DFT-PBEsol run on Ga/Cl co-substituted rutile TiO2 (2 Ti-site Ga and 2 O-site Cl per 8 f.u.), lowest-energy configuration found, relaxed to zero stress, space group Cm (remark: not checked against measurements) finished: lowest zone-center optical phonon (24-atom cell, no LO-TO splitting) = 79 cm-1, highest zone-center optical phonon (24-atom cell, no LO-TO splitting) = 811 cm-1
DFT-PBEsol run on anatase TiO2 with 1 Hf for Ti in 8 formula units, (101) film at 0% biaxial strain, space group P-42m (remark: not checked against measurements) finished: lowest zone-center optical phonon (24-atom cell, no LO-TO splitting) = 57 cm-1, highest zone-center optical phonon (24-atom cell, no LO-TO splitting) = 844 cm-1
DFT-PBEsol run on rock-salt MgO with 4 Ca for Mg in 16 formula units, one quasi-random cell, stress-free, space group P1 (remark: not checked against measurements) finished: lowest zone-center optical phonon (32-atom cell, no LO-TO splitting) = 164 cm-1, highest zone-center optical phonon (32-atom cell, no LO-TO splitting) = 620 cm-1
DFT-PBEsol run on rutile-structured GeO2, P42/mnm, stress-free (remark: not checked against measurements) finished: lowest zone-center optical phonon (24-atom cell, no LO-TO splitting) = 148 cm-1, highest zone-center optical phonon (24-atom cell, no LO-TO splitting) = 815 cm-1
DFT-PBEsol run on rutile TiO2 with 1 Ti replaced by Zr in a supercell of 8 formula units, commensurately strained (101) thin film on SnO2, film space group P1 (remark: not checked against measurements; for one orientation of the dopants) finished: lowest zone-center optical phonon (24-atom cell, no LO-TO splitting) = 60 cm-1, highest zone-center optical phonon (24-atom cell, no LO-TO splitting) = 767 cm-1
DFT-PBEsol run on rutile TiO2 with 2 Al_Ti and 1 V_O per 8-f.u. cell, most stable candidate in the search, 0% biaxially strained (100) layer with monoclinic Cm symmetry (remark: not checked against measurements) finished: lowest zone-center optical phonon (23-atom cell, no LO-TO splitting) = 93 cm-1, highest zone-center optical phonon (23-atom cell, no LO-TO splitting) = 851 cm-1
DFT-PBEsol run on perovskite-type BaTiO3 in which zirconium replaces 5 of the titanium atoms in 8 formula units, one quasi-random cell, stress-free, space group Pm (remark: not checked against measurements; functionals give different space groups) finished: lowest zone-center optical phonon (40-atom cell, no LO-TO splitting) = 68 cm-1, highest zone-center optical phonon (40-atom cell, no LO-TO splitting) = 817 cm-1
DFT-PBEsol run on MgO:Be (rock salt, 2 Be_Mg in 16 f.u.), one quasi-random cell, (001) film at 0% biaxial strain, space group Cm (remark: not checked against measurements) finished: lowest zone-center optical phonon (32-atom cell, no LO-TO splitting) = 197 cm-1, highest zone-center optical phonon (32-atom cell, no LO-TO splitting) = 843 cm-1
DFT-PBEsol run on rutile TiO2 with 2 Al_Ti and 1 V_O per 16-f.u. cell, lowest arrangement found, (110) film at -1% biaxial strain, space group Fmm2 (remark: not checked against measurements; the rutile cell can't hold a distortion that may lower it; for one orientation of the dopants) finished: lowest zone-center optical phonon (47-atom cell, no LO-TO splitting) = 50 cm-1, highest zone-center optical phonon (47-atom cell, no LO-TO splitting) = 892 cm-1
DFT-PBEsol run on TiO2 (structure type: anatase), coherently strained (101) film, biaxial ε_∥ = 0%, I41/amd symmetry (remark: not checked against measurements) finished: lowest zone-center optical phonon (24-atom cell, no LO-TO splitting) = 69 cm-1, highest zone-center optical phonon (24-atom cell, no LO-TO splitting) = 807 cm-1
DFT-PBEsol run on (111)-oriented SrTiO3/LaScO3 perovskite superlattice, 2/2 cation-layer period, stress-free, P1 symmetry (remark: not checked against measurements) finished: lowest zone-center optical phonon (40-atom cell, no LO-TO splitting) = 71 cm-1, highest zone-center optical phonon (40-atom cell, no LO-TO splitting) = 763 cm-1
DFT-PBEsol run on TiO2 (anatase, 8 f.u.) with Ti partially replaced by 4 Ga and 4 Ta, space group P2/c, lowest-energy configuration sampled, fully relaxed at zero pressure (remark: not checked against measurements) finished: lowest zone-center optical phonon (24-atom cell, no LO-TO splitting) = 49 cm-1, highest zone-center optical phonon (24-atom cell, no LO-TO splitting) = 852 cm-1
DFT-PBEsol run on Ruddlesden-Popper phase Ba3Sn2O7, I4/mmm, stress-free (remark: not checked against measurements) finished: lowest zone-center optical phonon (24-atom cell, no LO-TO splitting) = 56 cm-1, highest zone-center optical phonon (24-atom cell, no LO-TO splitting) = 719 cm-1
DFT-PBEsol run on rutile TiO2 with 1 In for Ti and 1 Cl for O in 8 formula units, lowest arrangement found, stress-free, space group Cm (remark: not checked against measurements) finished: lowest zone-center optical phonon (24-atom cell, no LO-TO splitting) = 49 cm-1, highest zone-center optical phonon (24-atom cell, no LO-TO splitting) = 786 cm-1
DFT-PBEsol run on coherent rutile TiO2/SiO2 multilayer with periodic (110) stacking, 1 and 1 cation planes in turn, stress-free, space group Pmm2 (remark: not checked against measurements) finished: lowest zone-center optical phonon (24-atom cell, no LO-TO splitting) = 90 cm-1, highest zone-center optical phonon (24-atom cell, no LO-TO splitting) = 893 cm-1
DFT-PBEsol run on anatase cell of 8 TiO2 units in which calcium replaces 1 of the titanium atoms and fluorine replaces 2 of the oxygen atoms, space group P-42m, lowest-energy configuration sampled, fully relaxed at zero pressure (remark: not checked against measurements) finished: lowest zone-center optical phonon (24-atom cell, no LO-TO splitting) = 62 cm-1, highest zone-center optical phonon (24-atom cell, no LO-TO splitting) = 833 cm-1